compound	space group	theory	size of the Bi NMR quadrupolar coupling CQ [MHz]	highest-frequency Bi NQR line [MHz]	main component Vzz of the EFG tensor at Mg [×10²¹ V/m²]	EFG asymmetry parameter η at the Mg site	size of the Mg NMR quadrupolar coupling CQ [MHz]	highest-frequency Mg NQR line [MHz]
monoclinic BaBiMgF7	P21/c	r2SCAN	110	18.0	-1.42	0.67	6.81	1.90